Calculated properties

[Stillinger-Weber (force field)] HgZnS2 (Pmn21, orthorhombic): lowest optical phonon at the zone centre (negative if imaginary) = 58.74 cm⁻¹
[PET-MAD-S 1.6 (machine-learned potential)] PdAuSnBi (P3m1): lowest optical phonon at the zone centre (negative if imaginary) = 53.11 cm⁻¹
[GGA-PBEsol] La2YCu3O6 (C2/m): lowest optical phonon at the zone centre (negative if imaginary) = 61.64 cm⁻¹
[GGA-PBEsol] Ti5NbCo4 (P4/mmm, tetragonal): lowest optical phonon at the zone centre (negative if imaginary) = 63.71 cm⁻¹
[rVV10] TaSn2S4Se2 (C2/m): lowest optical phonon at the zone centre (negative if imaginary) = -38.79 cm⁻¹
[PET-OMAD-S (machine-learned potential)] Mg2CdZn2Te5 (I-4m2): lowest optical phonon at the zone centre (negative if imaginary) = 33.18 cm⁻¹
[PET-MAD-S 1.6 (machine-learned potential)] InAuCuBi (P3m1): lowest optical phonon at the zone centre (negative if imaginary) = 65.62 cm⁻¹
[GGA-PBEsol] BaInTaO5 (C2/c): lowest optical phonon at the zone centre (negative if imaginary) = 57.18 cm⁻¹
[SevenNet-0 (machine-learned potential)] HfZrN2 (C2/m, monoclinic): lowest optical phonon at the zone centre (negative if imaginary) = 112.7 cm⁻¹
[PET-MAD-S 1.6 (machine-learned potential)] Rh3PtAl4 (P4/mmm, tetragonal) (remark: doubtful: it relaxed to a cell whose proportions differ from the given one's by over 8%): lowest optical phonon at the zone centre (negative if imaginary) = 75.17 cm⁻¹
[MACE-MPA-0 (machine-learned potential)] LaScRhSi2 (I-4m2): lowest optical phonon at the zone centre (negative if imaginary) = 110.3 cm⁻¹
[GGA-PBEsol] Ba2CaIn2Sb4 (C2/m, monoclinic): lowest optical phonon at the zone centre (negative if imaginary) = 48.93 cm⁻¹